Simulation summary

RPBE//rev-vdW-DF2 gives the reaction chd* → cyclo[CH2CHCHCHCHCH]* + H* on Mo(110) precovered with 2.3 acac per nm² (1.75 nm² cell, acac: acetylacetonate, chd: 1,3-cyclohexadiene) (remark: the layer has a lower arrangement that the search missed; any barrier to entering the layer is left out) an energy of the transition state relative to the gas-phase reactant of 1.27 eV.

rev-vdW-DF2 gives the decomposition of surface-bound CH3CH2I to surface-bound CH3CHI and H on Ir(111) with 2.9 coadsorbed CH2CHCH2 per nm² (cell cross-section 1.03 nm^2) (remark: this method missed its lab check on clean surfaces' barriers; the layer rearranges into a higher form than its reference, and a lower one may exist; any barrier to entering the layer is left out) an energy of the transition state relative to the gas-phase reactant of 0.16 eV.